MACE-MPA-0 (machine-learned potential) run on lanthanum orthoantimonate (I41/a, tetragonal) finished: bulk modulus K = 116 GPa
SevenNet-l3i5 (machine-learned potential) run on GaLa2Pd (Amm2, orthorhombic) (remark: doubtful: it relaxed to a cell whose proportions differ from the given one's by over 8%) finished: bulk modulus K = 52 GPa
HSE run on NbOsSb (F-43m) finished: bulk modulus K = 209 GPa
PET-MAD-S 1.6 (machine-learned potential) run on KAuH2 (R-3m) (remark: doubtful: it relaxed to a cell whose proportions differ from the given one's by over 8%) finished: bulk modulus K = 13 GPa
GGA-PBEsol run on Cd5S2Te4Zn (P3m1, trigonal) finished: bulk modulus K = 47 GPa
HSE run on LiCaIrH6 (F-43m) finished: bulk modulus K = 49 GPa
GGA-PBEsol run on Ce2Fe3CoP4 (C222) finished: bulk modulus K = 128 GPa
GGA-PBEsol run on AgGaSnY (Pmmm, orthorhombic) finished: bulk modulus K = 80 GPa